ordered Hf0.75Ti0.25Te2, As at the Te position (next to 3 Hf) in a sheet, 1 in 24 by r2SCAN -> lattice constant a 7.885 Å, height between the outermost atoms 3.510 Å, mean distance from the doped site to its 3 nearest neighbours 2.601 Å, change in area per atom -0.739 %
TiTaGe [P31m], neutral Ti vacancy, 27-atom cell by r2SCAN -> density of states within about 0.4 eV of the Fermi level 0.441 states/eV per atom
Sc3Zr [C2/m], neutral N interstitial defect, 32-atom cell by r2SCAN -> largest shift of a host atom 0.134 Å
Ba3Mg2In7 [C2/m], neutral In vacancy (6-fold site), 36-atom cell by r2SCAN -> density of states within about 0.4 eV of the Fermi level 0.447 states/eV per atom
YGe2TaO8 [I-4], neutral O vacancy (site 1 of 2), 24-atom cell, from the pure elements by vdW-DF-cx (remark: doubtful: it includes the strain energy of another functional's geometry) -> formation energy 3.5 eV
ScZn2Ge [P4/mmm], In substituting for Ge, 1 in 8 by LDA (remark: doubtful: it includes the strain energy of another functional's geometry) -> substitution energy 0.5 eV
RbScCr2O8 [C2/m], neutral Li interstitial, 36-atom cell by PBEsol (remark: doubtful: the moment doesn't fit the electron count, so bands are partly filled on this k-mesh) -> net spin moment of the cell 0.813 μB, largest spin moment on one atom 0.365 μB
Cs2HfBr2Cl3I [Fmm2] by PBEsol -> formation energy -1.9 eV/atom